Relaxed structures from a DFT study of an O vacancy holding one H in amorphous Sn-Zn oxide (Sn:Zn = 2:1)

They can include metastable forms and reference structures, such as a clean host or a free molecule. Learned potentials proposed many of the starting structures, and made any amorphous part.

A periodic cell (HO94Sn38Zn19, charge +1), relaxed in HSE06:
152
Lattice="12.2339 0 0 0 12.2339 0 0 0 12.2339" pbc="T T T"
O 8.576 8.906 0.182
O 0.421 11.076 0.212
Zn 3.128 4.361 0.311
O 1.34 3.639 0.394
O 6.773 6.624 0.474
Sn 11.618 9.287 0.482
O 4.87 0.869 0.576
O 3.552 6.382 0.712
Sn 10.139 0.436 0.811
O 9.457 2.341 0.776
Sn 8.911 6.93 0.781
O 12.076 1.383 0.888
O 8.928 4.882 0.94
O 10.925 7.411 0.915
O 2.895 10.913 1.148
O 8.107 12.217 1.079
Sn 5.158 7.543 1.161
O 10.393 10.663 1.329
Sn 1.51 0.252 1.45
O 6.604 2.837 1.445
Zn 4.909 11.145 1.451
Sn 11.968 3.38 1.613
Zn 8.367 10.192 1.572
O 4.155 3.877 1.848
Sn 0.545 6.795 1.843
Sn 8.396 3.439 2.214
O 0.448 8.779 2.165
O 5.237 9.305 2.188
Sn 4.831 2.056 2.297
O 8.374 7.531 2.539
Zn 2.084 9.706 2.466
O 2.798 1.348 2.631
O 12.083 5.153 2.557
O 10.346 0.46 2.851
O 10.333 3.418 2.894
Zn 3.805 5.354 3.05
O 2.136 6.655 3.104
O 5.044 6.903 3.109
O 5.372 0.213 3.151
O 0.927 11.574 3.172
O 0.379 2.444 3.296
Zn 11.218 10.993 3.301
Zn 7.514 0.328 3.374
O 7.948 10.714 3.366
O 8.27 2.11 3.749
O 7.615 4.606 3.741
O 3.148 9.605 4.015
Sn 10.613 1.838 4.25
Sn 8.149 6.51 4.177
Sn 5.002 8.696 4.176
O 5.128 2.708 4.268
Zn 11.167 4.923 4.342
O 10.451 9.521 4.255
Sn 1.669 1.32 4.362
O 10.154 6.615 4.405
O 7.021 8.254 4.562
O 3.205 4.949 4.891
Sn 8.505 9.593 4.858
O 0.99 8.44 4.999
Sn 2.113 6.637 5.124
Sn 4.957 0.153 5.22
Sn 7.061 3.096 5.172
O 2.872 12.071 5.226
O 6.84 0.884 5.32
O 12.2 1.016 5.27
Sn 11.291 8.007 5.437
O 5.375 10.362 5.412
O 10.61 3.412 5.466
O 0.154 6.055 5.514
Sn 1.87 10.243 5.457
O 9.867 0.365 5.604
O 3.94 7.667 5.743
O 2.198 2.495 5.885
Sn 3.963 3.433 6.005
O 7.857 6.013 6.049
O 5.725 4.418 6.141
O 0.05 10.632 6.188
O 9.485 8.403 6.297
Zn 8.224 0.371 6.537
O 8.018 10.551 6.569
O 4.71 1.585 6.653
O 8.216 3.205 6.823
Sn 11.461 0.092 6.876
Sn 6.184 6.188 7.086
O 2.009 6.566 7.177
O 6.549 8.118 7.17
O 2.438 9.776 7.314
Sn 10.233 3.536 7.427
Sn 6.169 10.026 7.405
O 10.343 5.553 7.487
O 11.844 7.95 7.525
H 5.459 11.666 7.483
O 0.145 3.874 7.621
Sn 0.104 5.924 7.64
Zn 8.911 6.876 7.577
Zn 9.573 9.754 7.702
O 0.906 0.63 7.847
Sn 3.446 7.869 7.799
O 3.109 3.816 7.901
O 10.576 1.611 8.015
Sn 1.611 2.474 8.07
O 4.552 6.192 8.22
O 7.75 0.811 8.291
Zn 5.81 1.409 8.346
O 10.434 11.315 8.423
Zn 0.871 9.057 8.488
Zn 2.372 11.666 8.514
O 4.628 9.265 8.584
Zn 7.558 3.727 8.744
O 7.415 5.814 8.663
O 5.702 3.337 8.764
O 9.233 8.388 9.029
O 3.089 1.191 9.084
O 6.867 10.363 9.305
Sn 9.351 0.747 9.431
O 9.451 3.525 9.369
Sn 4.223 4.452 9.474
O 2.345 7.995 9.486
O 12.063 6.037 9.677
O 1.075 10.643 9.673
O 0.925 2.91 9.958
Zn 10.638 7.33 10.11
O 5.721 0.747 10.233
Zn 11.445 10.987 10.156
O 2.552 5.273 10.449
O 6.683 8.182 10.479
Sn 8.325 9.388 10.497
Sn 5.268 9.705 10.453
O 3.738 11.104 10.506
Sn 7.02 6.225 10.633
O 8.707 11.359 10.743
O 10.947 9.219 10.841
O 10.87 0.531 10.924
Sn 3.906 1.107 10.942
O 8.298 1.696 10.869
Sn 0.613 4.653 10.943
O 5.169 5.528 10.855
O 7.4 4.237 11.011
O 9.046 6.516 11.033
Zn 0.353 1.54 11.134
O 4.13 3.124 11.18
Sn 2.622 7.19 11.308
Sn 9.235 3.604 11.402
Sn 2.103 10.539 11.452
Sn 7.084 0.2 11.579
O 2.085 0.646 11.737
O 4.235 8.503 11.714
O 11.174 3.952 11.863
O 1.465 8.745 11.951
O 6.129 10.697 12.026
Zn 5.847 3.779 12.097
O 0.981 6.274 12.208

A periodic cell (HO94Sn38Zn19, charge -1), relaxed in r2SCAN:
152
Lattice="12.2339 0 0 0 12.2339 0 0 0 12.2339" pbc="T T T"
O 8.573 8.864 0.06
Zn 5.902 4.426 0.189
O 5.191 0.84 0.404
O 1.218 3.701 0.439
O 6.74 6.482 0.416
Sn 11.662 9.224 0.425
Zn 3.053 3.541 0.505
Sn 10.267 0.357 0.728
Sn 8.882 6.906 0.694
O 9.686 2.374 0.823
O 12.174 1.276 0.912
O 10.874 7.354 0.904
O 8.945 4.872 1.009
O 3.652 6.571 0.97
O 8.215 0.013 1.066
Sn 5.319 7.659 1.207
O 6.786 2.826 1.281
O 10.34 10.564 1.29
O 2.891 11.099 1.371
Zn 4.935 11.175 1.4
Sn 11.796 3.27 1.541
Zn 8.358 10.063 1.533
O 4.542 4.115 1.642
O 3.081 1.933 1.723
Sn 0.47 6.701 1.8
Sn 5.061 2.134 2.129
O 0.421 8.687 2.158
Sn 1.669 0.671 2.299
Sn 8.442 3.368 2.258
O 5.17 9.371 2.273
O 8.108 7.677 2.351
O 12.004 5.053 2.551
Zn 2.038 9.754 2.572
Zn 3.818 5.522 2.845
O 5.696 0.287 2.92
O 10.254 0.427 2.852
Zn 7.911 0.328 3.026
O 10.314 3.318 3.05
O 2.062 6.613 3.075
Zn 11.159 10.905 3.137
O 0.799 11.277 3.102
O 0.471 2.203 3.157
O 5.351 6.879 3.205
O 7.923 10.701 3.3
O 7.458 4.576 3.619
O 8.047 2.072 3.793
Sn 7.671 6.578 3.923
O 3.051 0.435 3.953
O 10.309 9.425 3.992
O 9.808 6.438 4.089
O 5.042 2.615 4.194
O 2.979 9.233 4.197
Sn 10.917 1.72 4.263
Zn 10.907 4.811 4.301
Sn 4.96 8.79 4.267
O 6.971 8.421 4.606
O 3.132 4.949 4.735
Sn 5.029 0.362 4.831
Sn 8.492 9.695 4.89
Sn 1.864 6.507 5.036
Sn 11.003 7.788 4.962
O 0.705 8.337 4.997
Sn 6.994 3.217 5.197
O 0.062 0.654 5.26
O 5.264 10.576 5.349
O 12.127 6.009 5.446
O 10.813 3.277 5.532
O 9.856 0.423 5.575
Sn 1.535 10.088 5.632
Sn 2.024 0.635 5.685
O 7.597 6.035 5.825
O 6.536 1.277 5.882
Sn 3.758 3.416 5.901
O 4.402 7.549 5.932
O 1.864 2.635 6.022
O 5.545 4.363 6.13
O 9.557 8.383 6.206
O 3.962 1.228 6.328
Zn 8.2 0.494 6.453
O 11.839 10.393 6.502
O 7.953 10.738 6.463
O 8.261 3.354 6.764
Sn 5.974 6.363 6.904
Sn 11.324 0.045 6.963
O 1.928 6.548 7.045
O 6.809 8.19 7.284
Sn 10.222 3.582 7.438
O 10.22 5.647 7.403
O 2.274 9.454 7.377
Sn 6.228 10.101 7.399
Zn 8.687 7.002 7.468
H 5.525 11.759 7.604
O 1.01 0.61 7.678
O 0.08 3.982 7.746
Sn 12.213 6.016 7.684
Zn 10.493 9.426 7.703
Sn 3.414 7.825 7.836
O 3.107 3.85 7.889
O 11.849 7.977 8.014
O 10.666 1.647 8.066
Sn 1.56 2.575 8.16
O 7.889 0.926 8.263
Zn 5.942 1.274 8.272
O 4.524 6.178 8.261
O 7.299 5.786 8.483
O 4.657 9.283 8.53
Zn 7.489 3.723 8.642
O 10.429 11.318 8.587
O 5.664 3.184 8.698
Zn 2.417 11.694 8.737
O 9.272 8.406 8.91
Zn 0.962 8.955 8.936
O 3.128 1.229 8.994
O 9.377 3.56 9.331
O 6.918 10.434 9.302
Sn 9.386 0.754 9.502
Sn 4.235 4.388 9.507
O 2.453 7.865 9.594
O 11.995 5.965 9.714
O 1.163 10.684 9.75
O 0.917 2.872 10.031
Zn 10.61 7.307 9.993
O 5.778 0.614 10.107
Zn 11.537 11.022 10.281
Sn 7.022 6.244 10.441
O 6.767 8.2 10.396
Sn 8.422 9.458 10.367
Sn 5.326 9.721 10.429
O 2.564 5.264 10.452
O 3.771 11.06 10.541
O 5.136 5.61 10.816
O 10.957 9.146 10.777
O 8.739 11.414 10.819
O 10.913 0.642 10.929
Sn 3.993 1.066 10.852
O 8.313 1.746 10.943
O 7.332 4.286 11.006
Sn 0.651 4.685 10.959
O 9.051 6.419 10.952
O 4.064 3.058 11.125
Zn 0.505 1.464 11.259
Sn 9.19 3.653 11.383
Sn 2.785 7.153 11.445
O 2.187 0.591 11.609
Sn 7.039 0.274 11.652
O 4.408 8.485 11.733
Sn 2.112 10.755 11.693
O 11.135 4.049 11.824
O 1.637 8.826 12.017
O 6.2 10.652 12.067
O 1.022 6.343 12.187
O 0.196 11.039 12.228

A periodic cell (HO94Sn38Zn19, charge -1), relaxed in HSE06:
152
Lattice="12.2339 0 0 0 12.2339 0 0 0 12.2339" pbc="T T T"
O 8.572 8.866 0.058
Zn 5.913 4.44 0.211
O 5.212 0.855 0.394
O 1.212 3.72 0.447
O 6.725 6.498 0.427
Sn 11.678 9.232 0.43
Zn 3.049 3.532 0.492
Sn 10.269 0.377 0.74
Sn 8.884 6.908 0.697
O 9.649 2.373 0.816
O 12.159 1.298 0.91
O 10.868 7.375 0.919
O 8.222 0.008 1.04
O 8.949 4.877 1.01
O 3.625 6.582 0.963
Sn 5.289 7.653 1.206
O 6.772 2.859 1.316
O 10.359 10.584 1.278
O 2.889 11.107 1.361
Zn 4.931 11.174 1.386
Sn 11.8 3.277 1.541
Zn 8.382 10.086 1.518
O 4.518 4.109 1.648
O 3.085 1.907 1.704
Sn 0.457 6.703 1.792
Sn 5.053 2.143 2.132
O 0.438 8.682 2.138
Sn 1.671 0.681 2.321
Sn 8.445 3.383 2.259
O 5.168 9.362 2.262
O 8.127 7.637 2.361
O 11.976 5.063 2.53
Zn 2.041 9.771 2.581
O 5.681 0.305 2.919
O 10.264 0.441 2.852
Zn 3.801 5.527 2.856
Zn 7.885 0.336 3.002
O 10.322 3.303 3.036
O 0.474 2.206 3.148
O 2.017 6.582 3.091
Zn 11.151 10.909 3.138
O 0.795 11.295 3.087
O 5.307 6.898 3.195
O 7.949 10.707 3.297
O 7.487 4.582 3.643
O 8.04 2.083 3.776
Sn 7.715 6.571 3.943
O 3.04 0.447 3.958
O 10.308 9.428 4.015
O 9.822 6.453 4.123
O 5.034 2.621 4.191
O 2.98 9.225 4.203
Sn 10.929 1.721 4.263
Zn 10.91 4.812 4.297
Sn 4.957 8.778 4.254
O 6.976 8.407 4.582
Sn 5.027 0.35 4.827
O 3.124 4.957 4.759
Sn 8.48 9.682 4.879
Sn 1.833 6.487 5.043
Sn 11.007 7.803 4.987
O 0.7 8.338 5.001
Sn 6.993 3.203 5.19
O 0.077 0.676 5.269
O 5.266 10.57 5.304
O 10.8 3.275 5.526
O 12.113 6.02 5.459
O 9.879 0.439 5.583
Sn 1.55 10.078 5.647
Sn 2.033 0.636 5.693
O 6.542 1.265 5.847
O 7.59 6.048 5.837
Sn 3.771 3.417 5.899
O 4.43 7.552 5.943
O 1.896 2.632 6.035
O 5.554 4.349 6.125
O 9.562 8.392 6.214
O 3.967 1.212 6.313
Zn 8.199 0.467 6.434
O 7.939 10.718 6.439
O 11.861 10.412 6.514
O 8.262 3.351 6.754
Sn 5.976 6.378 6.906
Sn 11.338 0.058 6.963
O 1.916 6.532 7.04
O 6.812 8.198 7.271
Sn 10.222 3.57 7.436
O 10.223 5.629 7.415
O 2.272 9.393 7.357
Sn 6.222 10.088 7.4
Zn 8.693 7.011 7.48
H 5.511 11.713 7.558
O 1.012 0.645 7.678
O 0.084 3.978 7.732
Sn 12.204 6.007 7.693
Zn 10.5 9.434 7.713
Sn 3.416 7.798 7.831
O 3.128 3.846 7.896
O 11.843 7.963 8.024
O 10.654 1.644 8.07
Sn 1.573 2.597 8.162
O 4.529 6.164 8.25
O 7.904 0.884 8.252
Zn 5.995 1.318 8.313
O 7.295 5.817 8.498
O 4.654 9.25 8.53
Zn 7.505 3.778 8.625
O 10.452 11.331 8.584
O 5.684 3.213 8.714
Zn 2.379 11.756 8.782
O 9.274 8.43 8.934
Zn 0.981 8.944 8.931
O 3.129 1.26 9.006
O 9.381 3.57 9.33
O 6.886 10.41 9.305
Sn 9.389 0.726 9.496
Sn 4.24 4.387 9.516
O 2.456 7.831 9.585
O 11.996 5.946 9.715
O 1.166 10.679 9.749
O 0.91 2.886 10.026
Zn 10.62 7.317 10.007
O 5.768 0.606 10.107
Zn 11.537 11.007 10.295
O 6.748 8.189 10.404
Sn 8.378 9.444 10.373
Sn 5.302 9.705 10.422
O 2.57 5.259 10.48
Sn 7.026 6.242 10.46
O 3.769 11.055 10.553
O 5.156 5.588 10.815
O 11.007 9.13 10.792
O 8.717 11.393 10.786
O 10.893 0.624 10.944
Sn 3.997 1.067 10.858
O 8.311 1.724 10.919
O 7.361 4.297 11.027
Sn 0.65 4.685 10.966
O 9.038 6.453 10.963
O 4.058 3.05 11.113
Zn 0.497 1.469 11.256
Sn 9.193 3.623 11.379
Sn 2.765 7.159 11.446
Sn 7.04 0.254 11.63
O 2.187 0.586 11.574
O 4.404 8.467 11.723
Sn 2.114 10.758 11.695
O 11.133 4.021 11.824
O 1.647 8.834 12.004
O 6.189 10.653 12.044
O 1.003 6.352 12.183
O 0.212 11.038 12.231

A periodic cell (O95Sn38Zn19), relaxed in r2SCAN:
152
Lattice="12.2339 0 0 0 12.2339 0 0 0 12.2339" pbc="T T T"
Zn 5.705 4.218 0.047
O 8.656 8.87 0.011
Sn 11.685 9.25 0.331
O 1.149 3.667 0.376
O 6.762 6.6 0.369
O 5.303 0.725 0.533
Zn 2.951 3.391 0.649
Sn 8.859 6.895 0.668
O 10.868 7.336 0.703
Sn 10.237 0.347 0.789
O 9.741 2.4 0.813
O 3.57 6.624 0.832
O 12.161 1.329 0.983
O 8.978 4.846 1.013
O 8.206 0.006 1.105
Sn 5.24 7.683 1.088
O 2.89 11 1.237
O 10.404 10.553 1.279
Zn 4.954 11.15 1.339
O 6.835 2.751 1.372
Sn 11.64 3.336 1.363
O 4.491 4.078 1.585
Zn 8.446 9.974 1.584
O 3.259 1.721 1.716
Sn 0.381 6.676 1.7
Sn 1.69 0.439 1.855
O 0.386 8.656 2.038
O 5.256 9.402 2.173
Sn 5.117 2.152 2.298
Sn 8.485 3.359 2.283
Zn 2.097 9.54 2.322
O 11.875 5.034 2.448
O 8.282 7.641 2.385
Zn 3.79 5.551 2.7
O 10.381 0.354 2.856
O 1.951 6.516 2.938
Zn 7.523 0.278 3.022
O 10.442 3.199 3.052
O 5.241 6.919 3.051
O 1.248 1.823 3.242
Zn 11.264 10.857 3.189
O 0.971 11.093 3.191
O 5.474 0.323 3.305
O 7.926 10.691 3.285
O 7.787 4.592 3.729
O 8.214 1.963 3.853
O 5.331 3.145 4.031
Sn 7.988 6.601 4.038
O 3.038 9.097 3.983
Sn 5.034 8.663 4.162
O 10.344 9.487 4.154
Zn 10.969 4.819 4.326
O 10.003 6.562 4.269
Sn 10.307 1.638 4.39
O 3.22 5.157 4.638
O 7.06 8.364 4.575
O 0.751 8.35 4.799
Sn 1.83 6.571 4.917
Sn 8.476 9.779 4.937
Sn 1.717 1.372 5.106
O 2.78 11.828 5.072
O 12.024 0.9 5.162
Sn 6.95 3.28 5.228
Sn 1.684 10.138 5.211
Sn 4.866 0.118 5.336
Sn 11.09 7.941 5.298
O 5.29 10.319 5.345
O 10.617 3.298 5.536
O 12.18 5.987 5.468
O 3.716 1.769 5.631
O 9.714 0.205 5.713
O 6.416 1.358 5.939
Sn 3.705 3.746 5.925
O 7.654 6.037 5.9
O 4.469 7.542 5.908
O 1.672 3.161 5.998
O 12.205 10.561 6.238
O 5.552 4.461 6.255
O 9.448 8.529 6.328
O 7.73 10.792 6.457
Zn 8.056 0.507 6.564
O 8.211 3.319 6.796
Sn 11.456 0.061 6.908
Sn 5.982 6.396 6.931
O 1.94 6.561 6.956
O 2.393 9.55 7.032
O 1.198 0.743 7.314
Sn 6.061 10.038 7.332
O 10.204 5.693 7.431
O 6.807 8.181 7.352
O 4.864 11.874 7.394
Sn 10.18 3.623 7.464
Zn 8.661 7 7.535
O 11.828 8.085 7.483
Sn 12.223 6.038 7.634
Sn 3.366 7.835 7.733
O 3.077 3.898 7.909
O 12.227 4.015 7.861
Zn 10.318 9.443 7.861
O 10.707 1.629 8.051
Sn 1.541 2.6 8.113
Zn 5.83 1.233 8.304
O 4.494 6.228 8.278
Zn 2.822 11.75 8.291
O 7.839 0.976 8.362
Zn 0.958 9.216 8.447
O 7.269 5.757 8.533
O 4.555 9.283 8.516
O 10.551 11.273 8.468
Zn 7.407 3.685 8.621
O 5.591 3.167 8.741
O 3.062 1.31 9.071
O 9.244 8.355 9.059
O 6.811 10.492 9.189
O 9.314 3.495 9.323
O 2.272 7.981 9.422
Sn 9.409 0.837 9.505
Sn 4.208 4.423 9.499
O 1.272 10.855 9.501
O 12.016 6.13 9.651
O 0.914 2.875 10.009
O 5.782 0.732 10.194
Zn 10.564 7.3 10.17
Zn 11.626 11.061 10.184
O 2.508 5.323 10.306
O 6.705 8.215 10.358
Sn 8.269 9.52 10.369
Sn 5.284 9.754 10.364
Sn 6.957 6.244 10.468
O 3.818 11.177 10.514
O 11.133 9.189 10.66
O 8.74 11.442 10.734
O 5.069 5.639 10.835
O 10.937 0.607 10.94
Sn 3.977 1.109 10.896
Sn 0.63 4.715 10.851
O 8.368 1.755 11.017
O 7.226 4.26 11.039
O 9.016 6.277 10.954
Zn 0.486 1.483 11.234
O 4.059 3.101 11.214
Sn 2.701 7.195 11.284
Sn 9.114 3.724 11.355
Sn 2.111 10.725 11.445
O 4.309 8.544 11.621
Sn 7.06 0.28 11.668
O 11.089 4.098 11.69
O 2.166 0.625 11.764
O 1.618 8.85 11.934
O 6.301 10.593 11.94
O 0.994 6.324 12.099
O 0.296 11.092 12.227

A periodic cell (HO94Sn38Zn19, charge +1), relaxed in r2SCAN:
152
Lattice="12.2339 0 0 0 12.2339 0 0 0 12.2339" pbc="T T T"
O 8.591 8.88 0.153
O 0.434 11.061 0.244
Zn 3.06 4.423 0.331
O 1.338 3.601 0.402
O 6.747 6.58 0.44
Sn 11.58 9.274 0.425
O 4.958 0.756 0.565
O 3.499 6.39 0.653
Sn 8.858 6.886 0.738
Sn 10.193 0.396 0.816
O 9.586 2.322 0.814
O 10.87 7.346 0.792
O 12.164 1.303 1.017
O 8.906 4.834 0.968
Sn 5.112 7.485 1.133
O 8.136 12.207 1.149
O 2.911 10.737 1.211
O 6.78 2.635 1.275
O 10.362 10.626 1.331
Zn 4.906 11.024 1.35
Sn 1.575 0.085 1.611
O 4.398 3.868 1.56
Zn 8.365 10.06 1.615
Sn 12.004 3.333 1.653
Sn 0.426 6.776 1.762
O 0.301 8.766 2.128
Sn 4.978 2.031 2.229
O 5.226 9.242 2.189
Sn 8.436 3.34 2.257
O 8.356 7.625 2.477
Zn 2.124 9.324 2.478
O 12.127 5.122 2.612
O 2.86 1.257 2.677
O 10.368 0.411 2.888
O 2.087 6.974 2.923
O 10.373 3.357 2.972
Zn 7.67 0.348 3.098
O 5.194 6.811 3.103
O 5.538 0.284 3.207
Zn 4.608 4.972 3.237
Zn 11.259 10.904 3.232
O 7.883 10.718 3.345
O 0.984 11.204 3.27
O 0.481 2.449 3.391
O 7.836 4.645 3.724
O 5.559 3.287 3.754
O 8.179 2.037 3.863
Sn 8.13 6.591 4.124
O 3.162 9.391 4.107
Sn 5.064 8.665 4.194
Sn 10.791 1.779 4.293
Zn 11.055 4.889 4.348
O 10.411 9.561 4.266
O 10.125 6.637 4.369
Sn 1.888 1.519 4.559
O 3.12 4.993 4.621
O 7.051 8.323 4.594
Sn 1.931 6.617 4.869
O 0.869 8.457 4.91
Sn 8.49 9.709 4.898
Sn 4.891 0.163 5.146
O 3.895 1.966 5.123
O 0.12 0.774 5.212
Sn 7.012 3.291 5.187
Sn 1.721 10.288 5.317
O 2.832 11.993 5.338
Sn 11.204 8.026 5.438
O 5.428 10.421 5.411
O 10.743 3.35 5.539
O 0.084 6.005 5.466
O 9.884 0.427 5.632
O 6.387 1.316 5.936
O 4.464 7.558 5.892
O 7.692 6.01 5.963
O 1.783 2.839 6.104
Sn 3.654 3.738 6.078
O 5.522 4.503 6.132
O 9.42 8.459 6.312
Zn 8.181 0.62 6.432
O 12.228 10.521 6.412
O 8.01 10.745 6.558
O 8.219 3.27 6.811
Sn 11.462 0.089 6.915
O 2.055 6.579 6.927
Sn 6.016 6.426 6.958
O 2.433 9.718 7.168
O 6.828 8.23 7.324
O 10.277 5.636 7.42
Sn 6.186 10.1 7.405
Sn 10.214 3.592 7.467
O 11.83 7.953 7.478
H 5.362 11.819 7.507
Sn 0.082 5.974 7.618
Zn 8.765 6.924 7.56
Sn 3.388 7.902 7.749
Zn 9.521 9.811 7.72
O 0.907 0.6 7.887
O 0.06 3.963 7.862
O 3.03 3.87 8.001
O 10.632 1.653 8.059
Sn 1.507 2.484 8.155
O 7.87 0.807 8.282
O 4.506 6.241 8.276
Zn 0.796 9.222 8.291
Zn 6.036 1.355 8.426
O 4.626 9.301 8.531
O 10.42 11.333 8.477
Zn 2.417 11.652 8.467
O 5.658 3.245 8.635
O 7.294 5.832 8.573
Zn 7.497 3.81 8.683
O 3.15 1.188 8.985
O 9.227 8.411 9.028
O 6.869 10.457 9.3
O 9.387 3.572 9.366
O 2.246 7.98 9.396
Sn 9.402 0.772 9.495
Sn 4.254 4.435 9.49
O 1.123 10.651 9.648
O 12.044 6.091 9.666
O 0.953 2.829 10.058
Zn 10.599 7.335 10.074
Zn 11.509 11.011 10.14
O 5.756 0.736 10.251
O 2.522 5.242 10.428
Sn 5.282 9.714 10.425
O 6.7 8.217 10.467
Sn 8.341 9.459 10.495
O 3.755 11.114 10.485
Sn 6.994 6.24 10.553
O 10.906 9.266 10.792
O 8.707 11.422 10.827
Sn 3.911 1.096 10.893
O 8.317 1.728 10.922
Sn 0.568 4.641 10.909
O 5.133 5.567 10.853
O 10.942 0.531 10.974
O 7.328 4.239 10.982
O 9.028 6.441 10.986
O 4.123 3.1 11.139
Sn 2.583 7.182 11.224
Zn 0.454 1.49 11.294
Sn 9.191 3.63 11.42
Sn 2.126 10.518 11.464
Sn 7.052 0.278 11.7
O 4.198 8.526 11.671
O 2.164 0.565 11.82
O 11.159 3.955 11.867
O 1.424 8.72 11.918
O 6.176 10.666 12.03
Zn 5.81 3.871 12.174
O 0.955 6.238 12.165

A periodic cell (HO94Sn38Zn19, charge +1), relaxed in HSE06:
152
Lattice="12.2339 0 0 0 12.2339 0 0 0 12.2339" pbc="T T T"
O 8.586 8.882 0.141
O 0.448 11.072 0.243
Zn 3.07 4.441 0.327
O 1.326 3.644 0.421
O 6.746 6.607 0.436
Sn 11.61 9.277 0.429
O 4.922 0.78 0.588
O 3.498 6.418 0.648
Sn 8.866 6.886 0.735
Sn 10.209 0.409 0.832
O 9.546 2.308 0.795
O 10.868 7.372 0.817
O 12.163 1.323 1.018
O 8.905 4.831 0.962
Sn 5.111 7.496 1.125
O 8.151 12.196 1.114
O 2.916 10.779 1.194
O 6.769 2.661 1.303
O 10.39 10.636 1.316
Zn 4.912 11.035 1.341
Sn 1.577 0.116 1.602
O 4.38 3.865 1.577
Zn 8.407 10.065 1.608
Sn 12.014 3.337 1.67
Sn 0.421 6.767 1.767
O 0.342 8.749 2.106
Sn 4.977 2.045 2.237
O 5.212 9.237 2.183
Sn 8.438 3.342 2.253
O 8.373 7.586 2.477
Zn 2.109 9.427 2.474
O 12.034 5.133 2.581
O 2.846 1.268 2.695
O 10.389 0.415 2.888
O 10.371 3.31 2.955
O 2.037 6.848 2.953
Zn 7.643 0.342 3.073
O 5.176 6.815 3.084
O 5.526 0.292 3.203
Zn 4.566 4.978 3.245
Zn 11.263 10.9 3.237
O 0.988 11.211 3.223
O 7.923 10.719 3.342
O 0.491 2.456 3.403
O 7.833 4.631 3.73
O 8.154 2.036 3.836
O 5.52 3.277 3.782
Sn 8.126 6.572 4.123
O 3.143 9.324 4.097
Sn 5.058 8.637 4.182
Sn 10.818 1.773 4.292
O 10.412 9.563 4.29
Zn 11.036 4.885 4.35
O 10.105 6.637 4.397
Sn 1.904 1.505 4.573
O 7.056 8.31 4.561
O 3.13 4.992 4.672
Sn 1.889 6.58 4.886
O 0.844 8.439 4.902
Sn 8.483 9.687 4.891
Sn 4.902 0.136 5.142
O 0.139 0.776 5.209
O 3.896 1.92 5.178
Sn 7.005 3.258 5.174
Sn 1.753 10.235 5.338
O 2.84 11.947 5.294
Sn 11.192 8.016 5.445
O 5.424 10.391 5.369
O 10.725 3.339 5.53
O 0.054 5.998 5.483
O 9.917 0.44 5.643
O 6.408 1.285 5.893
O 4.494 7.538 5.896
O 7.679 6.022 5.959
O 1.81 2.83 6.111
Sn 3.679 3.715 6.083
O 5.54 4.471 6.149
O 9.422 8.469 6.316
Zn 8.187 0.589 6.418
O 0.059 10.552 6.437
O 7.992 10.726 6.535
O 8.216 3.273 6.798
Sn 11.491 0.103 6.914
O 2.034 6.556 6.927
Sn 6.016 6.425 6.95
O 2.446 9.597 7.125
O 6.822 8.232 7.305
O 10.265 5.624 7.432
Sn 6.16 10.081 7.387
H 5.327 11.753 7.43
Sn 10.208 3.587 7.458
O 11.827 7.947 7.47
Sn 0.058 5.975 7.624
Zn 8.761 6.94 7.551
Sn 3.389 7.857 7.743
Zn 9.49 9.838 7.719
O 0.053 3.971 7.827
O 0.913 0.661 7.893
O 3.056 3.865 8.004
O 10.633 1.658 8.056
Sn 1.505 2.538 8.162
O 7.891 0.767 8.277
O 4.512 6.218 8.262
Zn 0.826 9.221 8.267
Zn 6.131 1.434 8.525
O 4.617 9.266 8.524
O 10.444 11.347 8.463
O 7.291 5.871 8.583
Zn 2.381 11.764 8.597
O 5.682 3.286 8.669
Zn 7.521 3.879 8.657
O 9.227 8.451 9.044
O 3.137 1.256 9.064
O 6.831 10.444 9.288
O 9.393 3.576 9.362
O 2.258 7.946 9.393
Sn 9.428 0.765 9.477
Sn 4.255 4.445 9.503
O 1.128 10.657 9.65
O 12.034 6.076 9.665
O 0.918 2.871 10.054
Zn 10.605 7.356 10.091
Zn 11.498 10.994 10.146
O 5.752 0.743 10.289
Sn 5.253 9.71 10.404
O 2.525 5.245 10.457
O 6.672 8.213 10.462
Sn 8.29 9.442 10.492
O 3.741 11.126 10.485
Sn 6.996 6.246 10.566
O 10.963 9.246 10.807
O 8.707 11.391 10.775
Sn 3.921 1.125 10.947
O 8.326 1.708 10.887
Sn 0.558 4.663 10.933
O 5.148 5.566 10.852
O 10.931 0.521 10.985
O 7.353 4.252 10.991
O 9.017 6.474 10.991
O 4.143 3.119 11.15
Sn 2.581 7.195 11.227
Zn 0.439 1.515 11.287
Sn 9.195 3.612 11.415
Sn 2.126 10.535 11.471
Sn 7.1 0.23 11.65
O 4.201 8.531 11.663
O 2.157 0.595 11.826
O 11.155 3.937 11.871
O 1.447 8.742 11.907
O 6.162 10.674 11.999
Zn 5.827 3.866 12.176
O 0.941 6.27 12.161
